Computed values

We ran r²SCAN+rVV10 shifted to the HSE06 gap on MoO2F2 (Cmcm) and found that its refractive index at long wavelengths is 2.01, its electronic permittivity is 4.05, its refractive index at 589 nm is 2.06, its birefringence at long wavelengths is 0.353, its birefringence at 589 nm is 0.395 and its Abbe number is 27.
When Ag2SiSe3 (Cc) is calculated with r²SCAN+rVV10 shifted to the HSE06 gap, the refractive index at long wavelengths is 2.74, the electronic permittivity is 7.51, the refractive index at 589 nm is 3.04, the birefringence at long wavelengths is 0.178, the birefringence at 589 nm is 0.258 and the onset of direct absorption at 1 per μm is 2.31 eV.
When Ba3Pb2Cl10 (R-3m) is calculated with r²SCAN shifted to the HSE06 gap + SOC, the refractive index at long wavelengths is 1.88, the electronic permittivity is 3.54, the refractive index at 589 nm is 1.93, the birefringence at long wavelengths is 0.003, the birefringence at 589 nm is 0.002 and the Abbe number is 23.
When Cu3VSe4 (P-43m) is calculated with r²SCAN shifted to the HSE06 gap, the refractive index at long wavelengths is 2.84, the electronic permittivity is 8.09, the refractive index at 589 nm is 3.58, the onset of direct absorption at 1 per μm is 2.24 eV, the calculated onset above band gap is 0.51 eV and the onset of direct absorption at 10 per μm is 2.32 eV.
When K3Y3ZrS8 (R-3m) is calculated with r²SCAN+rVV10 shifted to the HSE06 gap, the refractive index at long wavelengths is 2.21, the electronic permittivity is 4.87, the refractive index at 589 nm is 2.34, the birefringence at long wavelengths is 0.149, the birefringence at 589 nm is 0.198 and the Abbe number is 11.
When K2PbCd2Te4 (C2/m) is calculated with r²SCAN+rVV10 shifted to the HSE06 gap, the refractive index at long wavelengths is 2.73, the electronic permittivity is 7.44, the refractive index at 589 nm is 3.13, the birefringence at long wavelengths is 0.034, the birefringence at 589 nm is 0.031 and the onset of direct absorption at 1 per μm is 2.36 eV.
When MgBeSn2P4 (I-4) is calculated with r²SCAN shifted to the HSE06 gap, the refractive index at long wavelengths is 2.98, the electronic permittivity is 8.88, the refractive index at 589 nm is 3.43, the birefringence at long wavelengths is 0.030, the birefringence at 589 nm is 0.039 and the onset of direct absorption at 1 per μm is 2.00 eV.
We ran r²SCAN+rVV10 shifted to the HSE06 gap on SrCa2Te3 (P-3m1) and found that its refractive index at long wavelengths is 2.39, its electronic permittivity is 5.71, its refractive index at 589 nm is 2.56, its birefringence at long wavelengths is 0.002, its birefringence at 589 nm is 0.004 and its onset of direct absorption at 1 per μm is 3.35 eV.
When Cs2CuP (Cmcm) is calculated with r²SCAN+rVV10 shifted to the HSE06 gap, the refractive index at long wavelengths is 2.52, the electronic permittivity is 6.33, the refractive index at 589 nm is 3.09, the birefringence at long wavelengths is 0.276, the birefringence at 589 nm is 0.839 and the onset of direct absorption at 1 per μm is 1.84 eV.
When Zr2Pt2GaBi (I-42d) is calculated with r²SCAN shifted to the HSE06 gap, the refractive index at long wavelengths is 4.14, the electronic permittivity is 17.2, the refractive index at 589 nm is 5.78, the birefringence at long wavelengths is 0.009, the birefringence at 589 nm is 0.232 and the onset of direct absorption at 1 per μm is 1.61 eV.
When Cs2YbP2O7 (Cm) is calculated with r²SCAN shifted to the HSE06 gap, the refractive index at long wavelengths is 1.68, the electronic permittivity is 2.81, the refractive index at 589 nm is 1.72, the birefringence at long wavelengths is 0.025, the birefringence at 589 nm is 0.027 and the onset of direct absorption at 1 per μm is 2.49 eV.
When K2Sc2PaSe6 (C2/m) is calculated with r²SCAN+rVV10 shifted to the HSE06 gap, the refractive index at long wavelengths is 2.29, the electronic permittivity is 5.24, the refractive index at 589 nm is 2.37, the birefringence at long wavelengths is 0.236, the birefringence at 589 nm is 0.256 and the onset of direct absorption at 1 per μm is 1.85 eV.
When K2RhTe3O12 (R-3m) is calculated with r²SCAN shifted to the HSE06 gap, the refractive index at long wavelengths is 2.08, the electronic permittivity is 4.32, the refractive index at 589 nm is 1.74, the birefringence at long wavelengths is 0.196, the birefringence at 589 nm is 1.091 and the onset of direct absorption at 1 per μm is 1.85 eV.
We ran r²SCAN+rVV10 shifted to the HSE06 gap on C8H11N3O3S (P-1) and found that its refractive index at long wavelengths is 1.69, its electronic permittivity is 2.86, its refractive index at 589 nm is 1.72, its birefringence at long wavelengths is 0.213, its birefringence at 589 nm is 0.235 and its Abbe number is 29.
When C18H14N4O2 (P-1) is calculated with r²SCAN+rVV10 shifted to the HSE06 gap, the refractive index at long wavelengths is 1.86, the electronic permittivity is 3.46, the refractive index at 589 nm is 1.93, the birefringence at long wavelengths is 0.511, the birefringence at 589 nm is 0.597 and the Abbe number is 16.
We ran r²SCAN+U+rVV10 shifted to the HSE06 gap on K3TiCl6 (P21/c) and found that its refractive index at long wavelengths is 1.70, its electronic permittivity is 2.89, its refractive index at 589 nm is 1.73, its birefringence at long wavelengths is 0.029, its birefringence at 589 nm is 0.035 and its Abbe number is 31.
When Ag8TeSe6 (Pmn21) is calculated with r²SCAN shifted to the HSE06 gap, the refractive index at long wavelengths is 3.54, the electronic permittivity is 12.5, the refractive index at 589 nm is 3.81, the birefringence at long wavelengths is 0.864, the birefringence at 589 nm is 0.224 and the onset of direct absorption at 1 per μm is 1.06 eV.
We ran r²SCAN shifted to the HSE06 gap on Sr2Sc2O5 (C2/m) and found that its refractive index at long wavelengths is 1.90, its electronic permittivity is 3.59, its refractive index at 589 nm is 1.93, its birefringence at long wavelengths is 0.067, its birefringence at 589 nm is 0.073 and its Abbe number is 36.
We ran r²SCAN shifted to the HSE06 gap on AgBO2 (Cc) and found that its refractive index at long wavelengths is 1.79, its electronic permittivity is 3.20, its refractive index at 589 nm is 1.83, its birefringence at long wavelengths is 0.096, its birefringence at 589 nm is 0.106 and its Abbe number is 28.
We ran r²SCAN shifted to the HSE06 gap on Cs2NaBrF6 (I4/mmm) and found that its refractive index at long wavelengths is 1.58, its electronic permittivity is 2.49, its refractive index at 589 nm is 1.60, its birefringence at long wavelengths is 0.195, its birefringence at 589 nm is 0.210 and its Abbe number is 43.
When Sr2GeS4 (Pnma) is calculated with r²SCAN+rVV10 shifted to the HSE06 gap, the refractive index at long wavelengths is 2.22, the electronic permittivity is 4.95, the refractive index at 589 nm is 2.31, the birefringence at long wavelengths is 0.051, the birefringence at 589 nm is 0.067 and the Abbe number is 18.
When C5H4Cl2N2O (Pna21) is calculated with r²SCAN+rVV10 shifted to the HSE06 gap, the refractive index at long wavelengths is 1.75, the electronic permittivity is 3.08, the refractive index at 589 nm is 1.79, the birefringence at long wavelengths is 0.243, the birefringence at 589 nm is 0.264 and the Abbe number is 29.
When Sr3W5N12 (Ia-3d) is calculated with r²SCAN shifted to the HSE06 gap, the refractive index at long wavelengths is 3.29, the electronic permittivity is 10.8, the refractive index at 589 nm is 4.98, the onset of direct absorption at 1 per μm is 1.90 eV, the calculated onset above band gap is 0.21 eV and the onset of direct absorption at 10 per μm is 2.04 eV.
We ran r²SCAN+rVV10 shifted to the HSE06 gap on orthorhombic TlI and found that its refractive index at long wavelengths is 2.55, its electronic permittivity is 6.50, its refractive index at 589 nm is 2.79, its birefringence at long wavelengths is 0.099, its birefringence at 589 nm is 0.147 and its onset of direct absorption at 1 per μm is 2.71 eV. In the lab, it shows a refractive index of 2.78 (at 589 nm, 298 K) and an electronic permittivity of 7.7 (square of refractive index, labelled sodium D line).
When AgVBr4 (C2/c) is calculated with r²SCAN+U+rVV10 shifted to the HSE06 gap, the refractive index at long wavelengths is 2.24, the electronic permittivity is 5.01, the refractive index at 589 nm is 2.77, the birefringence at long wavelengths is 0.298, the birefringence at 589 nm is 1.143 and the onset of direct absorption at 1 per μm is 2.01 eV.
When LaSbO3 (P21/m) is calculated with r²SCAN+rVV10 shifted to the HSE06 gap, the refractive index at long wavelengths is 2.28, the electronic permittivity is 5.19, the refractive index at 589 nm is 2.46, the birefringence at long wavelengths is 0.183, the birefringence at 589 nm is 0.443 and the onset of direct absorption at 1 per μm is 2.36 eV.
We ran r²SCAN shifted to the HSE06 gap + SOC on BaMg2BiSb (P3m1) and found that its refractive index at long wavelengths is 3.19, its electronic permittivity is 10.2, its refractive index at 589 nm is 3.75, its birefringence at long wavelengths is 0.047, its birefringence at 589 nm is 0.122 and its onset of direct absorption at 1 per μm is 1.31 eV.
We ran r²SCAN+rVV10 shifted to the HSE06 gap on InGa2UCl8 (P2/m) and found that its refractive index at long wavelengths is 2.08, its electronic permittivity is 4.33, its refractive index at 589 nm is 1.98, its birefringence at long wavelengths is 0.168, its birefringence at 589 nm is 0.375 and its onset of direct absorption at 1 per μm is 1.71 eV.
We ran r²SCAN shifted to the HSE06 gap on PtGeSe (Pca21) and found that its refractive index at long wavelengths is 4.21, its electronic permittivity is 17.7, its refractive index at 589 nm is 5.26, its birefringence at long wavelengths is 0.021, its birefringence at 589 nm is 0.280 and its onset of direct absorption at 1 per μm is 1.49 eV.
We ran r²SCAN+rVV10 shifted to the HSE06 gap on C9H8N2O (P21) and found that its refractive index at long wavelengths is 1.91, its electronic permittivity is 3.64, its refractive index at 589 nm is 2.01, its birefringence at long wavelengths is 0.550, its birefringence at 589 nm is 0.662 and its Abbe number is 11.
When YScSe3 (Cmcm) is calculated with r²SCAN shifted to the HSE06 gap, the refractive index at long wavelengths is 2.89, the electronic permittivity is 8.34, the refractive index at 589 nm is 3.35, the birefringence at long wavelengths is 0.094, the birefringence at 589 nm is 0.176 and the onset of direct absorption at 1 per μm is 1.95 eV.
When RbPb2IO6 (P21/c) is calculated with r²SCAN shifted to the HSE06 gap, the refractive index at long wavelengths is 2.04, the electronic permittivity is 4.15, the refractive index at 589 nm is 2.10, the birefringence at long wavelengths is 0.042, the birefringence at 589 nm is 0.046 and the Abbe number is 23.